{"formula": "K2CuCl3", "sg": "I4/mmm", "xc": "LDA", "hole effective mass mh* harmonically averaged over directions [m_e]": 2.820}
{"formula": "BaCa2Hg4", "sg": "Immm", "xc": "HSE06", "formation energy from the elements [eV per atom]": -0.5}
{"formula": "BaIr2Ga5", "sg": "Immm", "xc": "HSE06", "atomic volume [Å³ per atom]": 21}
{"formula": "GeI3", "sg": "R-3", "case": "at 2 gigapascals", "xc": "MACE-MPA-0+D3(BJ) (machine-learned potential)", "atomic volume [Å³ per atom]": 35}
{"formula": "Sc2IrNi2Pt", "sg": "C2/m", "xc": "r2SCAN", "atomic volume [Å³ per atom]": 15}
{"formula": "In3GaSe4", "sg": "P3m1", "xc": "PET-OMat-S+D3(BJ) (machine-learned potential)", "atomic volume [Å³ per atom]": 28}
{"formula": "C7H5P", "sg": "Pc", "case": "-0.5% uniaxial strain parallel to [010]", "xc": "HSE06+BSE", "remark": "doubtful: the cell may not be fully relaxed", "binding energy of the first direct exciton [eV]": 1.648}
{"formula": "Ba2UCrO6", "sg": "P4/mmm", "case": "P4/mmm configuration, 67% heteroatomic pairs", "xc": "r2SCAN", "magnetic moment [μ_B/atom]": 0.4}
{"formula": "Al2PSb", "sg": "Pmc21", "xc": "HSE06", "atomic volume [Å³ per atom]": 25}
{"formula": "CsBiTe2", "sg": "R3m", "xc": "r2SCAN", "conduction-band effective mass [m_e]": 0.17}
{"formula": "La2Ir3CuAl4", "sg": "P-4m2", "xc": "PET-OMat-S (machine-learned potential)", "formation energy from the elements [eV per atom]": -0.8}
{"formula": "MoNiCu5", "sg": "Cm", "xc": "PBEsol", "avg. NN distance at the Mo site (12 neighbors) [Å]": 2.609}